DFT results

With detailed balance with unit sticking on rev-vdW-DF2, we obtain for surface-bound AlI3 on aluminum-terminated Al3Ta(110) (remark: this method missed its lab check on binding energies) a log10 of the desorption rate constant in s⁻¹ (200 °C) of -10.4, a log10 of the desorption rate constant in s⁻¹ (300 °C) of -5.7 and a log10 of the desorption rate constant in s⁻¹ (400 °C) of -2.4.